DFT results

- C23H27BrO4 (P1): r2SCAN+rVV10 bulk/shear modulus ratio 2.10, longitudinal speed of sound 3.59 km s⁻¹, shear wave velocity 1.94 km s⁻¹, mean sound velocity v_m 2.16 km s⁻¹, Debye temperature 307 K, minimum lattice contribution to the thermal conductivity 0.94 W/mK
- zeta-MnZn13: r²SCAN manganese electric field gradient (V_zz) -1.53 ×10²¹ V/m², EFG asymmetry (Mn) 0.26, modulus of the manganese nuclear quadrupole coupling e²Qq/h 12.2 MHz, maximum manganese nuclear quadrupole resonance (NQR) frequency 3.61 MHz
- BaZn3(CO3)4 (#155): r²SCAN computed volume deformation potential of the minimum direct band gap -3.90 eV, inverse volume compressibility 103 GPa
- C40H28N2NiO6 (P-1): r2SCAN+rVV10 saturation magnetization 0.032 T
- Rb2PaI6 (#225): HSE06 computed E_g^dir 3.21 eV
- LuCoSi (Pnma): r²SCAN lutetium electric field gradient (V_zz) -8.17 ×10²¹ V/m², EFG asymmetry (Lu) 0.87, modulus of the lutetium nuclear quadrupole coupling e²Qq/h 689 MHz, maximum lutetium nuclear quadrupole resonance (NQR) frequency 136 MHz, cobalt electric field gradient (V_zz) 4.76 ×10²¹ V/m², EFG asymmetry (Co) 0.94
- Sc6SnSb2Se3 (#12): r²SCAN Re(ε) at 633 nm 4.9, ε″(633 nm) 13
- CaNb2O4 (Pbcm): r2SCAN with spin–orbit coupling valence-band spin-splitting energy 0.00 meV, linear-in-k valence-band spin-splitting parameter 0.00 eV Å, spin-splitting energy ΔE (CB) 0.00 meV, conduction band spin splitting parameter α_c 0.00 eV Å
- Hf4WIn3 (#123): r²SCAN average volume per atom 20.9 Å³/atom
- SrCa7Mn6Fe2O24 (#38): r2SCAN+U Fermi-level DOS projected onto Sr 4d orbitals (per eV per Sr atom) 0.002, Fermi-level DOS projected onto Ca 3d orbitals (per eV per Ca atom) 0.004, Fermi-level DOS projected onto Mn 3d orbitals (per eV per Mn atom) 0.033, Fermi-level DOS projected onto Fe 3d orbitals (per eV per Fe atom) 0.18, Fermi-level DOS projected onto O 2p orbitals (per eV per O atom) 0.071
- β-molybdic anhydride: r²SCAN modulus of elasticity in shear 39.7 GPa, Young modulus 84.5 GPa, lateral contraction ratio ν 0.06, volumetric mass density 4.39 g cm⁻³, inverse volume compressibility 24.8 GPa, A_U 2.0 [measured: MoO3 (molybdite, orthorhombic, Pnma): density = 4.692 g/cm³ (294 K)]
- K4SmHo3Se8 (R-3m): r2SCAN+rVV10 E_f -2.05 eV atom⁻¹
- YAgAu (#63): r²SCAN elastic modulus c11 170 GPa, elastic modulus c12 73.1 GPa, elastic modulus c13 30.4 GPa, elastic modulus c22 172 GPa, elastic modulus c23 67.2 GPa, elastic modulus c33 164 GPa
- TiCuZnIn (#47): r²SCAN net magnetization 0.00 μB per atom
- Cr2Ru3Rh4 (#2): r²SCAN average volume per atom 13.4 Å³/atom
- CaYRh2Ga (#44): r²SCAN CIELAB lightness L* 74, CIE a* 3, b* coordinate in CIELAB colour space 1, colour coordinate C* (CIELAB) 3
- ZrAu2 (#139): r²SCAN (remark: elastically unstable) elastic modulus c11 165 GPa, elastic modulus c12 175 GPa, elastic modulus c13 122 GPa, elastic modulus c33 268 GPa, elastic modulus c44 64.0 GPa, elastic modulus c66 102 GPa
- LaY3Ag4 (#123): r²SCAN average volume per atom 24.7 Å³/atom
- EuCuBi (P63/mmc): r2SCAN+rVV10 D(E_F) 0.17 per eV per atom
- Sc3Mg3CuGe2 (#189): r²SCAN ħω_p (intraband, unscreened) 1.90 eV, minimum unscreened plasma energy over polarizations 1.40 eV, lowest volume plasmon energy E_p 14.55 eV, total solar absorptance of an opaque surface 45 %, light transmittance τ_v of a 10 nm layer 20 %, energy width ΔE of the hyperbolic window 0.27 eV
- RhIn6Sb2 (P-62m): r2SCAN+rVV10 bandgap calculated with spin–orbit coupling (SOC) 0.00 eV
- V3O5F (#31): r2SCAN+U shifted to the HSE06 gap n_a(589 nm) 3.15, n (E ∥ b, λ = 589 nm) 3.11, refractive index along the c axis at 589 nm 1.59
- Rb2AsF5 (#63): r²SCAN Rb 4p PDOS per atom integrated over occupied states 6.0, band center ε_4p − E_VBM of occupied Rb states -8.50 eV, As 4s PDOS per atom integrated over occupied states 1.6, band center ε_4s − E_VBM of occupied As states -6.69 eV, As 4p PDOS per atom integrated over occupied states 1.4, band center ε_4p − E_VBM of occupied As states -4.34 eV
- CaPt3 (#166): r²SCAN shortest Pt–Pt bond length 2.66 angstrom, nearest-neighbour Ca–Pt distance 3.07 angstrom